{"formula": "CoMnZrGe", "sg": "F-43m, cubic", "case": "under biaxial strain of +3% in the (001) plane, other dimensions fixed", "xc": "B3LYP+SOC", "computed smallest direct gap [eV]": 1.608, "energy relative to the unstrained cell [meV/atom]": 30.76, "mean in-plane stress, positive in tension [GPa]": 10.95}
{"formula": "Au2KPSe4", "sg": "I222, orthorhombic", "xc": "LDA", "computed smallest direct gap [eV]": 1.280}
{"formula": "In2CaAs2", "sg": "R-3m, rhombohedral", "xc": "r2SCAN0", "computed smallest direct gap [eV]": 1.141}
{"formula": "SnCdAg2S2Se2", "sg": "Fmm2, orthorhombic", "xc": "HSE06", "computed smallest direct gap [eV]": 0.935, "hole mass (harmonic mean over directions) [m_e]": 0.307}